Calculated properties

Formula  Space group  System  Method  Remark  Result
In5Sr (10-10) surface  P6/mmm, #191  13.4 Å thick  r²SCAN  -  surface energy γ 0.6 J/m²
Cu2SeY2  P-6m2, #187  -  r²SCAN  -  atomic volume 21 A^3/atom
AlOTi2  P6_3/mmc, #194  neutral point defect v_O, 32-atom cell, chemical potentials of the pure elements  SCAN+rVV10  doubtful: it includes the strain energy of another functional's geometry  defect formation enthalpy ΔHf 5.8 eV
RbNa2AcI6  R3  Ti substituting for Ac, 1 in 4  HSE  doubtful  calculated width of the largest electronic gap close to EF 2.592 eV
K4Ta3NbO12  Im-3m  Zr substituting for Ta, 1 in 6  HISS  doubtful  net spin magnetisation per cell 1 Bohr magnetons
Ba4C2CuNaO10  I-42m, #121  neutral point defect v_O (site 1 of 3), periodic cell with 36 atoms  HSE  -  average outward relaxation of the first-neighbor shell around the defect -0.317 Å; largest displacement magnitude among host-lattice atoms 0.317 Å
AgBaFSe (100) surface  P4/nmm, #129  8.6 Å thick  PET-MAD-S 1.6 (machine-learned potential)  -  surface energy γ 0.6 J/m²
I5K2Mn (100) surface  I4mm, #107  8.3 Å thick  r2SCAN+rVV10  -  surface energy γ 0.1 J/m²
HfSe6Ti2  P-31m, #162  isolated sheet, 2L  DFT-LDA  -  density of states within about 0.2 eV of the Fermi energy 0.284 states/eV per atom
Cr6Ta7  R-3m, #166  -  GGA-PBEsol  -  single-crystal elastic constant C33 337.9 GPa; single-crystal elastic constant C44 70.86 GPa; νH 0.354; polycrystalline longitudinal sound velocity 5.009 km s⁻¹; transverse sound velocity vt of the polycrystalline aggregate 2.384 km s⁻¹; Debye temperature from elastic wave velocities 324.6 K
In5Ti2  P4/mbm, #127  point defect Nb_In (site 2 of 2), 10% Nb substitution  r²SCAN  -  c-axis lattice parameter 2.963 Å; mean dopant–neighbour distance over the 10 closest atoms 2.953 Å; relative change in volume per atom -0.980 %
Be3CdS7Zn3  R3m, #160  neutral point defect v_Zn (site 2 of 3), 42-atom cell, chemical potentials of the pure elements  r²SCAN  -  defect formation enthalpy ΔHf 4.3 eV